Simulation summary

Within r2SCAN on HSE06 geometries, Os at the Al position (Os_Al) in wurtzite aluminium nitride (P6_3mc) (charge -2, spin 3/2, about C3v symmetry, nucleus: Al with 4 N at 1.87 to 1.90 Å, 5.22 Å from the atom with the most spin, mean of 6 alike) is found to have a ²⁷Al nuclear quadrupole coupling constant (NQCC) of 2.35 MHz and a Voronoi spin population of the atom of 0.004 electrons.
Within r2SCAN on r2SCAN+rVV10 geometries, a surface Si atom (bonded to 3 Si, and to F of the adsorbate; 2.0 Å below the adsorbate-free surface's top heavy atom) beside reacted F2 (split into CH3F (with CH3 from the slab, with no bond to the surface) and F (on Si)) on fully CH3-functionalized Si(111), one CH3 per top-layer atom (adsorbate coverage of 0.87 per nm²) (remark: other products may be lower) is found to have an atoms-in-molecules (AIM) charge on Si in the ground state of 0.58 e and a Bader charge on core-ionised Si, counting the hole's positive charge of -0.36 e.
An In atom (bonded to 4 O and 1 H; to 5 O without the defect; 1.87 Å from the defect) at interstitial H (charge -1; as H on metal; nearest metals Zn at 1.6 Å, In at 1.9 Å, Zn at 2.7 Å, Zn at 3.0 Å and Zn at 3.1 Å) in amorphous In-Zn-O with In:Zn = 1:3 was studied in r2SCAN (remark: not checked against measurements; a learned potential made the glass; usually not the lowest form at this charge; without the cell's charged background, about 0.2 eV higher per unit of positive charge; with the core hole its sign may differ), where its initial-state chemical shift of the In 1s binding energy from its mean in the defect-free film equals -0.04 eV and its initial-state In 1s core-level shift (CLS) from the same atom's binding energy in the pristine structure equals -0.04 eV.
Within r2SCAN on HSE06 geometries, a pair made of Ca at the Ga position and Sn at the Ga position (Ca_Ga–Sn_Ga) in wurtzite gallium mononitride (P6_3mc) (charge +1, spin 1/2, about C1 symmetry, nucleus: N with 4 Ga at 1.92 to 1.96 Å, 2.87 Å from the atom with the most spin) (remark: in a test radical the isotropic part was over 25% off the all-electron value) is found to have an a_iso(¹⁴N) of 4.86 MHz and a ¹⁴N anisotropic hyperfine constant b (A∥ = a + 2b) of 3.82 MHz.